Within PET-OMat-S (machine-learned potential), Mg2Si [Fm-3m] (ε = +3% along [001], all other strain components zero) is found to have a ΔE vs. the undeformed cell of 7.205 meV/atom and a uniaxial stress (+ tensile, − compressive) of 3.332 GPa.